Simulation summary

With PBEsol, we obtain for Mg2ZnHgTe4 (space group Pm) a volume of 32.2 Å³/atom.